baddeleyite-type HfO2, tungsten–hydrogen defect pair (W_{Hf}–H_{i}), total magnetic moment 0 μB for q = +3 and 1 μB for q = +2 by r2SCAN + one-dimensional multiphonon theory with HSE06 coupling (remark: the pair isn't bound at some charges; other routes probably dominate; such values missed their lab check badly, and real capture can be far faster) => direct multiphonon capture cross-section at 300 K (electron capture at charge +3) 1.7e-20 cm²
the reaction cyclo[CCCH2CH2CH(O)CCH2CH]* → cyclo[CCCH2CH2CH(O)CCHCH]* + H* on Ir(100) by optB88-vdW//rev-vdW-DF2 (remark: the same calculation in rev-vdW-DF2 missed its lab check) => activation barrier from the adsorbed reactant 0.67 eV
Si(110), with one H on each top Si atom, etch step OH(g) → OH (on the site's own Si and its neighbour Si), with the surface's Si-Si parted (the first reaction of OH• near the Si-Si back bond of (*Si)(*SiH)2Si(OH)), 1.25 nm² cell by transition-state theory on r2SCAN+rVV10 (remark: this method missed its lab check on barriers; a barrierless path may exist; a lower path may exist; another bond may react more easily; semilocal DFT tends to lower or remove radicals' barriers) => log10 of the rate constant of crossing the barrier in s⁻¹ (from the start of the path, 25 °C) 10.8, log10 of the rate constant of crossing the barrier in s⁻¹ (from the start of the path, 250 °C) 11.6, log10 of the rate constant of crossing the barrier in s⁻¹ (from the start of the path, 600 °C) 12.0
amorphous SiO2 with 4.1 OH per nm², band of the symmetric Ru-C stretch of CH bonded to two C and Ru (mixed with the Ru-O stretch of OH bonded to Ru and Si; one mode per cell) at the reacting site before the step O-H* + O-Ru(C5H5)* → (O)2Ru* + CpH (earlier: RuCp2 binds at O-H and loses Cp as CpH), 1.5 nm² cell by r2SCAN+rVV10 (remark: one small patch, and a learned potential made the glass; less sure, as it couples to atoms that were held) => share of the named motion in the band 43 %
N vacancy near the interface of Si3N4 on polar GaN surfaces, interface 2 between GaN (N face, (000-1)) and amorphous Si3N4, 3.7 Å into the Si3N4, 3 Si nearest neighbours by r²SCAN (remark: one site in one model; includes a wider rearrangement of the stack; the carrier is trapped on other atoms nearby; not converged with the cell's size; the same calculation in HSE06 missed its lab check) => transition level above valence band of GaN (0/-1) 1.24 eV
adsorbed CH3CH on Al-terminated Ni2Al3(10-11) by r2SCAN+rVV10//rev-vdW-DF2 (remark: the same calculation in rev-vdW-DF2 missed its lab check) => formation energy (against CH4(g) and H2(g)) 1.09 eV
amorphous Ga-Zn mixed oxide with a molar Ga-to-Zn ratio of 2:1, O atom (bonded to 3 Ga; 3.63 Å from the defect) at an O vacancy (charge +2; the missing O was bonded to 2 Ga and 1 Zn; nearest metals Zn at 2.2 Å, Ga at 2.9 Å, Ga at 3.4 Å, Ga at 3.4 Å and Zn at 3.4 Å) by r²SCAN (remark: such values missed their lab check; a learned potential made the glass; includes a lasting rearrangement of the glass) => quadrupole coupling C_Q of ¹⁷O 5.96 MHz, field-gradient asymmetry η 0.42
3C-SiC, silicon self-interstitial (Si_{i}), 3C polytype, charge +3, spin 1/2, about C3v symmetry, nucleus: Si with 4 C at 1.82 to 1.83 Å and 6 Si at 2.38 to 2.40 Å, part of the defect and with the most spin by DD-PBE0 on HSE06 geometries (remark: the cell is far too small for this state; the isotropic part lacks core polarization) => isotropic ²⁹Si hyperfine coupling a -2.34 MHz, axial ²⁹Si hyperfine coupling b (A∥ = a + 2b) -2.28 MHz
Cd1 Te1 (F-43m, cubic), interstitial Cu at the core of the 30° Shockley partial dislocation with Cd core atoms, Burgers vector 1/6⟨112⟩, line along ⟨110⟩, glide plane (111), core structure: glide set, unreconstructed, one defect per 18.5 Å of line by r²SCAN (remark: this method missed its lab check in Si; includes the potential of a charged line, which depends on the cell) => binding energy to the dislocation (positive if they attract, Fermi level 0.36 eV above the valence band) 0.09 eV, binding energy to the dislocation (positive if they attract, Fermi level 1.12 eV above the valence band) 0.62 eV
N on Si's site near the interface of SiO2 on Si(001) (model 2), 8.3 Å on the silicon side of interface no. 1 by TASK (remark: one site in one model; the same calculation in HSE06 missed its lab check) => transition level above valence band of Si (+1/0) 0.03 eV, transition level above valence band of Si (0/-1) 0.76 eV
the reaction Rh(C2H4)2(acac)* → Rh(CH3C(O)CHC(CH2)O)(C2H4)2* + H* on Rh(211) precovered with 11.2 H per nm², 1.78 nm² cell, acac: acetylacetonate by harmonic transition-state theory on r2SCAN+rVV10//rev-vdW-DF2 (remark: the same calculation in rev-vdW-DF2 missed its lab check on clean surfaces' barriers; the slab's lower magnetic state isn't used; may be too fast, as any rise to the separated fragments isn't counted) => log10 of the forward rate constant in s⁻¹ (200 °C) 10.5, log10 of the forward rate constant in s⁻¹ (300 °C) 10.8, log10 of the forward rate constant in s⁻¹ (400 °C) 11.1
In-Ga-Zn oxide (amorphous, 3:1:2 metal atomic ratio), O atom (bonded to 2 In and 2 Zn; 3.76 Å from the defect) at an O vacancy with one H 4.4 Å away (charge -1; as H on metal; the missing O was bonded to 3 In; the metals nearest to the vacant site are In at 1.5 Å, In at 2.2 Å, Ga at 2.5 Å, In at 2.7 Å and In at 3.5 Å) by LAK on r2SCAN geometries (remark: such values missed their lab check; a learned potential made the glass; it may ionize in a larger cell; metals trap two of the electrons, and in HSE06 such forms are almost never as stable as charge +1; includes a lasting rearrangement of the glass) => quadrupole coupling C_Q of ¹⁷O -2.28 MHz
a 2-atom Sb cluster on monolayer 1T-HfS2, unreacted with the surface by rev-vdW-DF2 (remark: the same calculation in r2SCAN+rVV10 missed its lab check) => energy of the heaped or upright form less the flat-lying form 0.10 eV
wurtzite AlN, silicon–nitrogen defect pair (Si_{Al}–N_{i}), charge +1, spin 1/2, about Cs symmetry, nucleus: N with 1 N at 1.35 Å and 3 Al at 1.88 to 1.96 Å, 1.35 Å from the atom with the most spin by r2SCAN on HSE06 geometries => quadrupole coupling eQVzz/h of ¹⁴N -4.41 MHz, net spin on the atom (in its Voronoi cell) 0.318 electrons
fully H-terminated diamond (111), i.e. one H atop each top-layer C, ordered monolayer of the alkene C12H7F17 (C-H* + R-CH=CH2 → C-CH2CH2R*, R = 1H,1H,2H,2H-perfluorodecyl), 3.65 molecules per square nanometre, with 2 in the computational cell by BEEF-vdW on rev-vdW-DF2 geometries (remark: this kind of calculation missed its lab check; such changes were mostly too negative) => change in work function on coating (the step in the vacuum level, with no band bending) 1.21 eV
monoclinic ZrO2 (P2_1/c, monoclinic), aluminum–hydrogen defect pair (Al_{Zr}–H_{i}), charge -1, spin 1/2, about C1 symmetry, nucleus: Zr with 7 O at 2.08 to 2.25 Å, 3.31 Å from the atom with the most spin by PBEsol on HSE06 geometries (remark: this charge is never the stable one) => net spin on the atom (in its Voronoi cell) 0.116 electrons
polar orthorhombic (Pca21) Hf0.5Zr0.5O2 with N on 3.12% of the anion sites and compensating vacancies on 1.56% of the O sites, (111) film at -2% biaxial strain, one quasi-random Hf16Zr16O61N2 cell by r2SCAN+rVV10 => mean Born effective charge of Hf 5.21 e, mean Born effective charge of Zr 5.29 e, mean Born effective charge of O -2.65 e, mean Born effective charge of N -3.11 e
Fe-substituted wurtzite GaN (4.17% cation-site substitution), zero stress, one Ga46Fe2N48 special quasirandom structure (SQS) by r²SCAN (remark: the same calculation in r2SCAN+rVV10 missed its lab check) => optical permittivity perpendicular to c 5.56, optical permittivity along c 5.73
pristine Cu(110), surface Cu atom (bonded to 11 Cu, and to Si of the adsorbate; 1.2 Å below the adsorbate-free surface's top heavy atom) beside the adsorbed product of the step SiH2Cl2 → SiH2Cl* + Cl*, coverage = 0.93/nm2 by r2SCAN on r2SCAN+rVV10 geometries (remark: the product may have lower forms) => Bader charge of Cu (ground state) -0.01 e, Bader charge of Cu (with the core hole, counting its charge) 0.53 e
amorphous Ga-Zn mixed oxide with a molar Ga-to-Zn ratio of 5:1, Ga atom (bonded to 6 O at 1.88 to 2.29 Å), undefected host, quenched structure no. 7 by HSE06 on r2SCAN geometries (remark: such values missed their lab check; a learned potential made the glass) => quadrupole coupling C_Q of ⁷¹Ga 28.7 MHz
Al(C2H5)I2 on the Al/Cu-terminated η2-CuAl(001) surface, with a the longest and b the shortest cell axis by rev-vdW-DF2 => shortest bond from adsorbate Al to surface Cu 2.37 Å, shortest bond from adsorbate I to surface Al 2.76 Å, Al-C bond length within the adsorbate 1.98 Å, C-C bond length within the adsorbate 1.53 Å, Al-I bond length within the adsorbate 2.77 Å
germanium at the coincidence-lattice interface of iridium (111) with the oxygen-terminated (0001) face of α-quartz SiO2, areal solute density 1/0.83 nm⁻², commensurate 13:4 surface cells, θ = 13.9°, ε(SiO2) = -0.4%, -0.4% by RPBE (remark: the same calculation in r2SCAN missed its lab check; an idealized interface, with no sites tried inside the SiO2; the partner has distorted; may depend strongly on the coverage; the fracture surfaces are metastable; the bare oxygen-rich face may have a lower form) => Rice-Wang change in the work of separation per solute atom (negative if embrittling) (solute on the Ir fracture surface) -0.21 eV
superlattice of alternating (111) layers of perovskite BaTiO3 and BaSnO3, layers 2 and 2 cation planes thick, unstressed R-3m cell, pseudo-cubic axes ordered a ≤ b ≤ c by PBEsol on r2SCAN+rVV10 geometries (remark: not checked against measurements; its symmetry isn't settled) => mean Born effective charge of Ba along a 2.78 e, mean Born effective charge of Ba along b 2.78 e, mean Born effective charge of Ba along c 2.78 e, mean Born effective charge of Ti along a 6.54 e, mean Born effective charge of Ti along b 6.54 e, mean Born effective charge of Ti along c 6.54 e
SiO2/4H-SiC (polar faces), C atom (bonded to 3 Si at 1.85 to 1.86 Å and 1 Sb at 2.16 Å; bonded to the added Sb; 1.4 Å into the 4H-SiC from the interface at the Si face (0001) of 4H-SiC) at a Si dangling bond (backed by three C) with Sb in place of the Si (charge 0; 0.3 Å into the 4H-SiC from the interface at the Si face (0001) of 4H-SiC) in a stack by PBEsol ΔSCF on HSE06 geometries (remark: atoms' shifts narrowly missed their lab check; one small model of the interface) => core-level C 1s binding-energy shift (relative to the same atom without the defect) -0.11 eV, initial-state part of the C 1s shift (relative to the same atom without the defect) 0.09 eV, final-state (screening) part of the C 1s shift (relative to the same atom without the defect) -0.20 eV
the aqueous cleavage of the In-N bond of In(OH)2(H2O)-NHIn(OH)2(H2O) (a cluster model of InN) by F⁻, 3 further explicit waters, etchant at 1 mol/L, a path on which the metal first binds the new group by ωB97M-V/C-PCM//B3LYP-D4 (remark: this method missed its lab check; the metal has fewer neighbors than in many solids, so may react far more easily than its film; the metal may hold too few waters; ωB97M-V's barriers on metals are below measured ones; forms with a further bridge, which can be much lower, were left out) => Gibbs energy barrier at 25 °C (largest rise from the reactants or any minimum reached first) 57.9 kJ/mol, log10 of the Eyring rate per bond in s⁻¹ (25 °C, 1 mol/L of etchant) 2.6
orthorhombic SrBi2Ta2O9 (Cmc2_1, orthorhombic), chromium in an interstitial position (Cr_{i}), chemical potentials referenced to the elemental phases by rev-vdW-DF2 with HSE06 band edges (remark: a lower state may be missing; not checked against measurements) => formation energy with Fermi level in mid gap -2.29 eV, most stable charge with Fermi level in mid gap 5 e
h-BN, beryllium–vacancy defect pair (BeB–VN), at the measured lattice, charge -1, spin 1/2, about C2v symmetry, nucleus: Be with 2 N at 1.58 Å, part of the defect, 2.23 Å from the atom with the most spin by PBEsol on HSE06 geometries => isotropic ⁹Be hyperfine coupling a 0.31 MHz, axial ⁹Be hyperfine coupling b (A∥ = a + 2b) -0.72 MHz, net spin on the atom (in its Voronoi cell) 0.086 electrons
α-Al2O3 (R-3c), Na on Al's site, charge -1, spin 1/2, about C1 symmetry, nucleus: O with 4 Al at 1.87 to 2.00 Å, 2.78 Å from the atom with the most spin by PBEsol on HSE06 geometries => isotropic ¹⁷O hyperfine coupling a -1.60 MHz, axial ¹⁷O hyperfine coupling b (A∥ = a + 2b) -4.31 MHz, quadrupole coupling eQVzz/h of ¹⁷O 1.79 MHz, net spin on the atom (in its Voronoi cell) 0.025 electrons
uncoated RuO2(110) substrate, ordered monolayer of the amine C18H39N (R-NH2 → RNH2*, R = octadecyl), 2.55 molecules per square nanometre, with 1 in the computational cell by optB88-vdW on rev-vdW-DF2 geometries (remark: not checked against measurements; r2SCAN+rVV10's magnetism here may be an artefact; noisy by about 0.05 eV) => work function of the uncoated surface 5.75 eV
decomposition of SiH3Cl* into SiH2Cl* and H* over Si-terminated C54 TiSi2(111) with CH3 preadsorbed at 10.3 × 10¹⁴ cm⁻², supercell area of 1.36 nm² by rev-vdW-DF2 (remark: the layer has a lower arrangement that the search missed; the surface itself rearranges; counts from the reactant's rearranged layer; the top may be too high, as its layer is in a higher form than the reactant's; may include a further rebuilding of the surface; the barrier may be too low, as DFT didn't follow the whole path) => Si-H distance in the transition state (breaking bond) 2.15 Å, magnitude of the transition state's imaginary frequency (rigid slab) 26 cm-1, net Bader charge on the adsorbate in the transition state -0.84 e, zero-point correction to the forward barrier -0.02 eV
non-crystalline Hf0.5Zr0.5O2 layer over a non-crystalline SiO2 underlayer, Hf atom (bonded to 6 O at 2.02 to 2.22 Å and 1 H at 2.20 Å; bonded to the added H; 3.4 Å into the amorphous Hf0.5Zr0.5O2 from the interface) at interstitial H (charge -2; spin moment 1 μB; 4.5 Å into the amorphous Hf0.5Zr0.5O2 from the interface) in a stack by PBEsol ΔSCF on HSE06 geometries (remark: atoms' shifts narrowly missed their lab check; one small model of the interface; the mean of any spin-split line; includes a wider rearrangement of the stack; includes a move of the unpaired electrons, which photoemission may not show; the frozen core made Hf's shifts 21% too large in test molecules) => core-level Hf 4f binding-energy shift (relative to the mean line inside the amorphous Hf0.5Zr0.5O2 without the defect) -1.02 eV
SiBr3CH3(ads) → SiBr3(ads) + CH3(ads) on ZrSi2(021) (Si termination, axis order c < a < b) by RPBE//rev-vdW-DF2 (remark: not checked against measurements) => reaction energy (each species adsorbed separately) -0.73 eV